Task: estimate the PBEsol+SOC result for PdCo3Fe4 [I4/mmm, #139].
Answer: electronic density of states near the Fermi level (within about 0.2 eV) 0.792 states/eV per atom, largest atomic spin magnetic moment 2.715 Bohr magnetons and largest orbital moment magnitude on any atom 0.072 Bohr magnetons

Task: estimate the r2SCAN result for a (010)-oriented AlIn2Sb3 surface [Cm, #8] (5.8 Å thick).
Answer: electronic density of states near the Fermi level (within about 0.2 eV) 0.324 states/eV per atom

Task: estimate the r2SCAN+SOC result for the (010) surface of WMoGe2Si2 [Amm2] (4.6 Å film) (remark: doubtful).
Answer: electronic density of states near the Fermi level (within about 0.2 eV) 0.570 states/eV per atom

Task: estimate the HSE06 result for a (11-20)-oriented IrMgSrO6 surface [P312, #149] (7.8 Å thick).
Answer: electronic density of states near the Fermi level (within about 0.2 eV) 0.170 states/eV per atom

Task: estimate the PBEsol result for Mo5V4 [I4/mmm, #139].
Answer: electronic density of states near the Fermi level (within about 0.2 eV) 0.637 states/eV per atom

Task: estimate the PBEsol result for the (111) surface of VPd3 [Pm-3m] (11.1 Å film).
Answer: electronic density of states near the Fermi level (within about 0.2 eV) 1.070 states/eV per atom, spin polarization P close to the Fermi level 64.28 % and largest atomic spin magnetic moment 1.567 Bohr magnetons

Task: estimate the PBEsol result for Mo6NbTaTi [Fmm2, #42].
Answer: electronic density of states near the Fermi level (within about 0.2 eV) 0.657 states/eV per atom, Voigt–Reuss–Hill shear modulus 91.76 GPa, Young's modulus (Voigt–Reuss–Hill average) 244.1 GPa, polycrystalline Poisson's ratio ν (Hill average) 0.330, longitudinal wave velocity of the polycrystalline aggregate 5.868 km s⁻¹ and S-wave velocity of the polycrystalline material 2.956 km s⁻¹

Q: What does HSE06 give for PdFeYSi2 [I-4m2, #119]?
A: The electronic density of states near the Fermi level (within about 0.2 eV) is 0.254 states/eV per atom.